Computed values

At the rev-vdW-DF2 level, γ-TiAl(110), Al termination, with H in a subsurface interstitial site (indices of the four-atom cell, the most weakly bound atom of an adsorbed layer of 10.2 H atoms/nm² (7 per cell), with the others left on the surface, most stable site 2.15 to 5 Å deep) shows a greatest distance moved by a host atom under the combined influence of the cell's H atoms of 0.07 angstrom and a lattice distortion energy of the host per cell, induced by all H atoms together of 0.12 eV.

According to rev-vdW-DF2, the transition state for N penetration into the Ru(10-11) surface (1.5 N atoms/nm², between its most stable site on the surface and that up to 2.15 Å deep) has a maximum host-atom displacement Δr_max of 0.95 angstrom and a host-lattice strain energy of 2.17 eV.

According to rev-vdW-DF2, the transition state for Cl diffusion into Si-terminated NbSi2(10-12) (1.0 Cl atoms/nm², between its most stable site on the surface and that up to 2.15 Å deep) has a maximum host-atom displacement Δr_max of 1.77 angstrom and a host-lattice strain energy of 5.65 eV.

At the rev-vdW-DF2 level, the transition state for O diffusion into Sc-terminated ScSi(010) (axes c < a < b, the most weakly bound atom of an adsorbed layer of 10.3 O atoms/nm² (6 per cell), with the others left on the surface, between its most stable site up to 2.15 Å deep and that 2.15 to 4.3 Å deep) (remark: the saddle leads to a state with a displaced host atom) shows a greatest distance moved by a host atom under the combined influence of the cell's O atoms of 1.78 angstrom and a lattice distortion energy of the host per cell, induced by all O atoms together of 5.85 eV.